DFT results

Within r²SCAN, Ba2Pd2Cu (Immm) is found to have a nearest neighbours (Pd–Cu) of 2.69 Å and a nearest neighbours (Ba–Pd) of 3.27 Å.
Pr2Ta3O8Se2 (Pnnm, no. 58) was studied in r²SCAN, where its nearest neighbours (Ta–O) equals 1.83 Å, its nearest neighbours (Pr–O) equals 2.49 Å and its nearest neighbours (Ta–Se) equals 2.55 Å.
RhSbS (Pca21) was studied in r²SCAN, where its nearest neighbours (Rh–S) equals 2.45 Å and its nearest neighbours (Sb–S) equals 2.49 Å.
C39H31NO4S (P1, no. 1) was studied in r2SCAN+rVV10, where its nearest neighbours (C–H) equals 1.08 Å, its nearest neighbours (C–O) equals 1.21 Å, its nearest neighbours (C–C) equals 1.34 Å, its nearest neighbours (O–S) equals 1.44 Å and its nearest neighbours (C–N) equals 1.47 Å.
Within r²SCAN, Hf3NiSb7 (Pnma, no. 62) is found to have a nearest neighbours (Ni–Sb) of 2.58 Å and a nearest neighbours (Hf–Sb) of 2.94 Å.
Li2AcInS4 (I-42m, no. 121) was studied in r²SCAN, where its nearest neighbours (In–S) equals 2.46 Å, its nearest neighbours (Li–S) equals 2.48 Å and its nearest neighbours (Ac–S) equals 3.09 Å.
La2Zn3Sn3 (Pmmm, no. 47) was studied in r²SCAN, where its nearest neighbours (Zn–Zn) equals 2.98 Å, its nearest neighbours (Zn–Sn) equals 2.99 Å, its nearest neighbours (Sn–Sn) equals 3.24 Å and its nearest neighbours (La–Sn) equals 3.27 Å.
Within r2SCAN+U, Cs3Li2PuBr8 (P-3m1) is found to have a nearest neighbours (Li–Br) of 2.34 Å, a nearest neighbours (Pu–Br) of 2.86 Å and a nearest neighbours (Cs–Br) of 3.38 Å.
Within r²SCAN, YZn2Ga (P63/mmc, no. 194) is found to have a nearest neighbours (Zn–Ga) of 2.61 Å and a nearest neighbours (Y–Zn) of 2.90 Å.
ordered CaAg2Ga1.5Al0.5 (P-4m2, no. 115) was studied in r²SCAN, where its nearest neighbours (Ag–Ga) equals 2.55 Å, its nearest neighbours (Ag–Al) equals 2.63 Å and its nearest neighbours (Ca–Ga) equals 3.26 Å.
Within r²SCAN, YNb2B6 (P6/mmm, no. 191) is found to have a nearest neighbours (B–B) of 1.75 Å, a nearest neighbours (Nb–B) of 2.51 Å and a nearest neighbours (Y–B) of 2.55 Å.
Within r²SCAN, Er2Rh3Ge (R-3m) is found to have a nearest neighbours (Rh–Ge) of 2.52 Å and a nearest neighbours (Er–Rh) of 2.87 Å.
TiPt14Cu (P4/mmm, no. 123) was studied in r²SCAN, where its nearest neighbours (Ti–Pt) equals 2.72 Å, its nearest neighbours (Pt–Cu) equals 2.73 Å and its nearest neighbours (Pt–Pt) equals 2.73 Å.
Within r²SCAN, HfAu2Zn (P63/mmc) is found to have a nearest neighbours (Au–Zn) of 2.66 Å and a nearest neighbours (Hf–Au) of 2.87 Å.
Within r2SCAN+U, Ca2CoZrO6 (P21/c, no. 14) is found to have a nearest neighbours (Co–O) of 1.88 Å, a nearest neighbours (Zr–O) of 2.07 Å and a nearest neighbours (Ca–O) of 2.35 Å.
CrAl (Fd-3m, no. 227) was studied in r²SCAN, where its nearest neighbours (Cr–Al) equals 2.61 Å and its nearest neighbours (Cr–Cr) equals 2.61 Å.
Within r²SCAN, V2MnGa2 (C2/m, no. 12) is found to have a nearest neighbours (V–V) of 2.56 Å, a nearest neighbours (V–Mn) of 2.59 Å and a nearest neighbours (Mn–Ga) of 2.60 Å.
PtRh2Te6 (P-31m, no. 162) was studied in r2SCAN+rVV10, where its nearest neighbours (Rh–Te) equals 2.65 Å and its nearest neighbours (Pt–Te) equals 2.69 Å.
Within r2SCAN+rVV10, ordered NaI0.8Cl0.2 (I4/mmm, no. 139) is found to have a nearest neighbours (Na–Cl) of 2.80 Å and a nearest neighbours (Na–I) of 3.03 Å.
Mg5AgIn8 (I-4, no. 82) was studied in r²SCAN, where its nearest neighbours (Ag–In) equals 2.85 Å and its nearest neighbours (Mg–In) equals 2.97 Å.
Within r²SCAN, Sc4CoGa3 (P4/mmm, no. 123) is found to have a nearest neighbours (Sc–Co) of 2.74 Å and a nearest neighbours (Sc–Ga) of 2.88 Å.
Within r2SCAN+U, LaNiNpO6 (P-31c, no. 163) is found to have a nearest neighbours (Np–O) of 2.01 Å, a nearest neighbours (Ni–O) of 2.07 Å and a nearest neighbours (La–O) of 2.44 Å.
K2PaI8 (C2/m, no. 12) was studied in r2SCAN+rVV10, where its nearest neighbours (Pa–I) equals 2.94 Å, its nearest neighbours (I–I) equals 3.25 Å and its nearest neighbours (K–I) equals 3.37 Å.
Rb2LiAsS4 (Fddd) was studied in r2SCAN+rVV10, where its nearest neighbours (As–S) equals 2.17 Å, its nearest neighbours (Li–S) equals 2.39 Å and its nearest neighbours (Rb–S) equals 3.40 Å.
NiPtP (P21/m, no. 11) was studied in r²SCAN, where its nearest neighbours (Ni–P) equals 2.22 Å and its nearest neighbours (Pt–P) equals 2.36 Å.
SrCuP2 (Cmcm, no. 63) was studied in r²SCAN, where its nearest neighbours (P–P) equals 2.38 Å, its nearest neighbours (Cu–P) equals 2.40 Å and its nearest neighbours (Sr–P) equals 3.08 Å.
CaLa2Au3 (Cmmm, no. 65) was studied in r²SCAN, where its nearest neighbours (La–Au) equals 3.17 Å and its nearest neighbours (Ca–Au) equals 3.22 Å.
Ca2MgPt3Si4 (P-4m2) was studied in r²SCAN, where its nearest neighbours (Pt–Si) equals 2.40 Å, its nearest neighbours (Mg–Si) equals 2.58 Å and its nearest neighbours (Ca–Si) equals 3.15 Å.
Within r2SCAN+rVV10, C5H6N4O5 (P21/c) is found to have a nearest neighbours (H–N) of 1.04 Å, a nearest neighbours (C–H) of 1.08 Å, a nearest neighbours (O–N) of 1.22 Å and a nearest neighbours (C–N) of 1.34 Å.
Within r²SCAN, SrPdAl (P4/nmm) is found to have a nearest neighbours (Pd–Al) of 2.56 Å and a nearest neighbours (Sr–Pd) of 3.32 Å.
Cu2P3O9 (C2/m, no. 12) was studied in r2SCAN+U, where its nearest neighbours (P–O) equals 1.48 Å and its nearest neighbours (Cu–O) equals 1.93 Å.
Sr2P4O12·6H2O (P-1) was studied in r²SCAN, where its nearest neighbours (H–O) equals 0.97 Å, its nearest neighbours (P–O) equals 1.48 Å and its nearest neighbours (Sr–O) equals 2.51 Å.